Formula & Symmetry & Method & Remark & ΔH_f [eV per atom] & expt. \\
\hline
Sb3AsN12 & R3m & r2SCAN+rVV10 & - & 1.05 & - \\
NbCo8 & I4/mmm & BEEF-vdW & doubtful: it includes the strain energy of another functional's geometry & 0.03 & - \\
Au2HgSiSe4 & I-42m & vdW-DF2 & - & -0.08 & - \\
HfWMn4 & P-3m1 & BLYP & - & -0.13 & - \\
Cu3VO4 & P-3m1 & rev-vdW-DF2 & - & -1.33 & - \\
BaSrAl4S4Se4 & C222 & GGA-PBEsol & - & -1.37 & - \\
Zr2Co2Sn & P4/mbm & GGA-PBEsol & - & -0.49 & - \\
Ti2PtS6 & P-3m1 & r2SCAN+rVV10 & doubtful: it includes the strain energy of another functional's geometry & -1.21 & - \\
Sr2PtH4 & I4/mmm & rSCAN & - & -0.70 & - \\
Ca2CoPt3 & R-3m & revTPSS & not the ground state; doubtful: it includes the strain energy of another functional's geometry & -0.63 & - \\
RhSnS & P2_1/c & PET-MAD-S 1.6 (machine-learned potential) & - & -0.62 & - \\
MgZr4N5 & I4/m & r2SCAN+rVV10 & - & -1.91 & - \\
Y5Cu4Ga & P4/mmm & optB88-vdW & doubtful: it includes the strain energy of another functional's geometry & -0.34 & - \\
Ag2HgSiSe2Te2 & Pm & TM & doubtful: it includes the strain energy of another functional's geometry & -0.07 & - \\
Sc3Pd2Sn4 & P-6 & HSE06 & - & -0.74 & - \\
Ca2ScBiO6 & R-3 & r²SCAN & - & -2.68 & - \\
Nb6ZnBi2 & P-62m & r²SCAN & - & 0.12 & - \\
Mg3ZnCd2S4Se2 & P1 & r²SCAN & - & -1.22 & - \\
Eu2CuAu3Sn4 & C222 & PET-OMat-S (machine-learned potential) & - & -0.47 & - \\
CrFe3 & Pm-3n & GGA-PBEsol & doubtful & 0.04 & - \\
Ti4C3As & R-3m & PET-OMAD-S (machine-learned potential) & - & -0.94 & - \\
arsenic monosulfide & Fm-3m & r2SCAN+rVV10 & doubtful: it includes the strain energy of another functional's geometry & 0.21 & As4S4 (P21/c): formation enthalpy = -138.1 kJ/mol (298 K) \\
SnW3S7Te & P3m1 & r2SCAN+D3(BJ) & - & -0.61 & - \\
Ti2AlRuN4 & P-6m2 & GGA-PBEsol & - & -0.84 & - \\